Calculated properties

formula	system	theory	Bader charge of C (ground state) [e]	Bader charge of C (with the core hole, counting its charge) [e]	adsorbate's gain of Bader electrons with the core hole (which overstates the charge transfer)	range of the initial-state C 1s shifts over the like atoms (highest less lowest) [eV]
α-quartz SiO2(0001) with a geminal silanol surface concentration of 9.7 × 10¹⁴ cm⁻²	C atom (bonded to 3 H and Al; one of 2 alike) of intact adsorbed AlMe2Cl, θ = 0.70 nm⁻²	r2SCAN on r2SCAN+rVV10 geometries	-0.73	-1.37	0.06	0.17